Calculated properties

Compound; Symmetry; Case; Theory; Result
ZnSnS3; R-3; -; DFT (PBEsol); "hole eff. mass (directional harmonic avg.) 0.503 m_0; isotropic shear modulus μ (Hill approximation) 16.62 GPa; Hill-averaged Young's modulus 43.01 GPa; second-order elastic constant C11 131.9 GPa; second-order elastic constant C12 50.03 GPa"
triclinic Au2In2Te3Se; P1, No. 1; -; DFT (PBEsol); electron effective mass m* 0.44 m_0
GeAlSbSe; P3m1; -; r²SCAN+rVV10; computed smallest valence-to-conduction band gap at the same k-point 1.005 eV
orthorhombic Cs2Sn2Cl5I; Amm2, No. 38; -1% biaxial strain in the (001) plane; MACE-MPA-0 (machine-learned potential); mean atomic volume 38.2 Å3/atom